compound & space group & case & functional & result \\
\hline
La$_2$PtIn$_3$ intermetallic & P6$_3$/mmc, no. 194 & - & DFT (r2SCAN) & field gradient Vzz (Pt) 0.65 ×10²¹ V/m²; field gradient's asymmetry (Pt) 0.00 \\
RbHgInI$_2$ (rubidium mercury indium iodide) & C2/m, no. 12 & - & r2SCAN+rVV10 & quadrupole coupling size (Hg) 51.3 MHz; highest NQR line (Hg) 25.7 MHz \\
Hf$_3$Au$_2$In$_3$ intermetallic & P$\bar{6}$2m, no. 189 & 197Au Mössbauer resonance & DFT (r2SCAN) & quadrupole splitting (Au) 0.19 mm/s; field gradient Vzz (Au) 1.79 ×10²¹ V/m²; field gradient's asymmetry (Au) 0.00 \\
ZnMnWO$_6$ (zinc manganese tungsten oxide) & P4$_2$nm, no. 102 & - & r2SCAN with spin–orbit coupling & magnetic anisotropy constant -0.11 MJ/m³; magnetic anisotropy energy -0.063 meV per magnetic atom \\
AgAu2Sn8 & C2/m & - & DFT (r2SCAN) & field gradient Vzz (Au) -7.54 ×10²¹ V/m²; field gradient's asymmetry (Au) 0.86; quadrupole coupling size (Au) 99.7 MHz; highest NQR line (Au) 55.7 MHz \\
Cs$_2$HgSb$_4$S$_8$ & P$\bar{1}$, no. 2 & - & r2SCAN+rVV10 & field gradient Vzz (Hg) -29.5 ×10²¹ V/m²; field gradient's asymmetry (Hg) 0.29; quadrupole coupling size (Hg) 276 MHz; highest NQR line (Hg) 140 MHz \\
ZrSe2 & P63mc & - & HSE06 with spin–orbit coupling & undoped Seebeck coefficient (600 K) 41 μV/K; undoped Seebeck coefficient (900 K) -3 μV/K \\
RuSnSr3O7 & I4mm, #107 & - & DFT (r2SCAN) & Curie temperature 83 K \\
Li$_2$V$_2$Se$_3$S & P3m1, no. 156 & - & r2SCAN shifted to the HSE06 gap & direct absorption at 589 nm 30 per μm \\
Y$_3$FeGa$_3$Sn$_2$ intermetallic & P$\bar{6}$2m, no. 189 & - & DFT (r2SCAN) & mean spins with what they induce (Fe) 1.57 μB \\
Ba$_3$AlP$_3$ (barium aluminum phosphide) & Cmce, no. 64 & - & HSE06 with spin–orbit coupling & undoped conductivity over relaxation time (600 K) 1.8e-05 ×10¹⁸ per Ω m s \\
CaPdAu$_2$ intermetallic & P4/mmm, no. 123 & 197Au Mössbauer resonance & DFT (r2SCAN) & quadrupole splitting (Au) -1.74 mm/s; field gradient Vzz (Au) -16.2 ×10²¹ V/m²; field gradient's asymmetry (Au) 0.27 \\